formula, system, functional, result
gaseous LaHCl2, name: dichlorohydridolanthanum, ωB97X-D3(BJ), La–H interatomic distance 2.121 Å; La(center)–Cl(ligand) distance 2.594 Å; Cl–La–Cl angle 120 °; bond angle ∠(Cl–La–H) 114 °
gaseous LaH(OMe)2, name: hydridodimethoxolanthanum, ωB97X-D3(BJ), La(center)–H(ligand) distance 2.184 Å; La(center)–O(ligand) distance 2.165 Å; bond angle ∠(H–La–O) 112 °; O–La–O angle 116 °